DFT results

DFT-r2SCAN run on Mg on the W site at the (114)[1-10] symmetric tilt grain boundary in C11b WSi2, W-site substitution at the loosest site, GB area per solute 0.82 nm² (remark: not checked against measurements) finished: bulk-to-segregation-site energy difference for the solute, substitutional in bulk WSi2 as reference (negative = exothermic segregation) = -1.29 eV